Computed values

Q: What does r2SCAN with HSE06 band edges give for a tin substitutional on bismuth in Bi2DyO4I (P4/mmm) (in the growth that favours it most)?
A: The ΔE_f(q = +1) with the Fermi energy at the VBM is 0.74 eV, the ΔE_f(q = 0) with the Fermi energy at the VBM is 1.60 eV and the ΔE_f(q = -1) with the Fermi energy at the VBM is 2.85 eV.

Task: estimate the r2SCAN result for the (10-11) surface of Ba3Al5 (P63/mmc) (ending in half a plane of Ba over Ba and Al).
Answer: surface energy 0.7 J m⁻²

Q: What does r2SCAN+rVV10 give for a dilute Sr solute in PrAs (Fm-3m) (remark: it replaces Pr)?
A: The solution enthalpy at the solid solubility limit is 0.36 eV, the ΔV on adding the solute is 5.8 Å³ per solute atom and the vacancy–solute binding energy at the most strongly binding neighbor site is 0.58 eV.

Task: estimate the r2SCAN result for the (10-11) facet of 4H-elemental silver (outermost layer a half-occupied layer of Ag, subsurface Ag and Ag).
Answer: surface energy 1.0 J m⁻²
When Ag (Fm-3m) is measured, the mean surface energy is 1.14 J/m².

Task: estimate the HSE06 result for Li on Ga's site next to interstitial Li in beta-Ga2O3 (C2/m) (remark: the host may rearrange around Li_Ga–Li_i(+2)).
Answer: spin magnetic moment in the +2 charge state 1 μB

Task: estimate the HSE06 result for the (001) surface of BiTe2 (C2/m) (ending in Te over Bi, from the bulk band edges).
Answer: electron affinity (EA) 4.1 eV

Task: estimate the r2SCAN+rVV10 result for NbTaCSe2 (P3m1).
Answer: exfoliation energy 25.5 meV/Å², exfoliation energy 49 meV/atom, monolayer DOS at E_F 0.17 per eV per atom, ΔV_vac across the monolayer 0.17 eV and single-layer thickness (outermost atoms, center to center) 5.87 Å

Task: estimate the r2SCAN result for the (210) surface of WFeB (Pnma) (ending in B over W).
Answer: vertical relaxation of surface boron (negative towards the centre of the slab) -0.07 Å